Simulation summary

| compound | symmetry | system | theory | minimum optical phonon frequency ω$_{min}$ at the Γ point (imaginary modes negative) [cm^-1] |
|---|---|---|---|---|
| Si$_{3}$C | #164 | uniaxial strain ∥ [11-20]: +3% | vdW-DF2 | 98.14 |